Simulation summary

Crystal; Symmetry; System; Method; Remark; Result
AuAgLa2O4; P-1, triclinic; 1/1 superlattice; r2SCAN meta-GGA; -; cell volume per atom 18 A^3/atom
CuCo4Nb; F-43m, cubic; -; r2SCAN meta-GGA; -; calculated E_g 0.0 eV
TiSeS; Imma, orthorhombic; 1/1 superlattice; BLYP; -; DOS near E_F (about ±0.4 eV) 0.261 states/eV per atom
PdNiCo8; Pmmm, orthorhombic; 1/1 superlattice; DFT (PBEsol); -; avg. distance from Pd to its 12 NNs 2.574 Å
Au2SrBaSi2; P-6m2, hexagonal; 3/3 superlattice; DFT (PBEsol); -; cell volume per atom 25 A^3/atom
SnNi2La2SiN2; P21/m, monoclinic; 2/2 superlattice; DFT (PBEsol); -; cell volume per atom 16 A^3/atom
In2PdCuAu6; P3m1, trigonal; 1/1 superlattice; PBEsol+DMFT; -; calculated E_g 0.0 eV
Co2Mo2WTaTi2; Pmm2, orthorhombic; 1/1 superlattice; DFT (PBEsol); -; magnetic moment 0.2 μ_B/atom
FeMnTa8P2; P4/m, tetragonal; 2/2 superlattice; DFT (PBEsol); -; E_f -0.4 eV/atom
GaAgPt2; P4/mmm, tetragonal; -; SCAN; -; DOS near E_F (about ±0.4 eV) 0.237 states/eV per atom
Pt3CoRh2; Cmmm, orthorhombic; -; SevenNet-l3i5 (machine-learned potential); -; bulk modulus 252 GPa
IrAgBa2S4; C2/m, monoclinic; 1/1 superlattice; HSE06 hybrid DFT; -; DOS near E_F (about ±0.4 eV) 0.472 states/eV per atom
Pt2TiSc3; P4/mmm, tetragonal; -; MACE-MPA-0 (machine-learned potential); -; "G_H 36.84 GPa; modulus of elasticity (Hill average) 99.27 GPa; elastic stiffness coefficient c11 143.2 GPa; elastic stiffness coefficient c12 95.18 GPa; elastic stiffness coefficient c13 91.83 GPa; elastic stiffness coefficient c33 133.0 GPa"
AlCoRuTa; F-43m, cubic; -; RPA@PBEsol; doubtful: it includes the strain energy of another functional's geometry; E_f -0.5 eV/atom
GaAlMgSe4; P2, monoclinic; 2/2 superlattice; SCAN; -; calculated E_g 2.0 eV
AlTiB4; P6/mmm, hexagonal; 2/2 superlattice; HSE06 hybrid DFT; -; DOS near E_F (about ±0.4 eV) 0.153 states/eV per atom